Calculations on the jump of one solute Pd atom into a neighboring Ru vacancy in Ru (P63/mmc) (2.7 Å jump with fractional vector 1, 1, 0) with RPBE + a wind-force scattering model (remark: the same calculation in r2SCAN missed its lab check; its sign is often wrong in transition metals) yield an electron-wind coefficient K = Z*_wind ρ for current along the jump (negative for a push along the electron flow) of -32 μΩ-cm. Calculations on the hop of a single Hf impurity into an adjacent W vacancy in W (wolfram) (Im-3m) (migration path of 2.74 Å, initial-to-final site vector (0.5, 0.5, 0.5) in crystal coordinates) with PBEsol + a wind-force scattering model (remark: the same calculation in r2SCAN missed its lab check; its sign is often wrong in transition metals) yield an electron-wind coefficient K = Z*_wind ρ for current along the jump (negative for a push along the electron flow) of 59 μΩ-cm. Calculations on the jump of one solute Mn atom into a neighboring Ta vacancy in Ta (Im-3m) (2.86 Å jump with fractional vector 0.5, 0.5, 0.5) with r2SCAN + a wind-force scattering model (remark: this method missed its lab check; its sign is often wrong in transition metals) yield an electron-wind coefficient K = Z*_wind ρ for current along the jump (negative for a push along the electron flow) of 58 μΩ-cm. Calculations on the hop of a single Ir impurity into an adjacent Mo vacancy in Mo (molybdenum) (Im-3m) (migration path of 2.73 Å, initial-to-final site vector (0.5, 0.5, 0.5) in crystal coordinates) with LAK + a wind-force scattering model (remark: the same calculation in r2SCAN missed its lab check; its sign is often wrong in transition metals) yield an electron-wind coefficient K = Z*_wind ρ for current along the jump (negative for a push along the electron flow) of -237 μΩ-cm.